{"formula": "amorphous InGaZnO4 of low density (4.75 g/cm³)", "case": "O atom (bonded to 2 In and 1 Zn; 1.74 Å from the defect) at interstitial H (charge +1; as a hydroxyl; nearest metals Zn at 2.5 Å, In at 2.6 Å, Zn at 2.6 Å, In at 2.8 Å and In at 3.0 Å)", "xc": "DFT (r2SCAN)", "remark": "such values missed their lab check; a learned potential made the glass", "quadrupole coupling C_Q of ¹⁷O [MHz]": -2.09, "field-gradient asymmetry η": 0.77}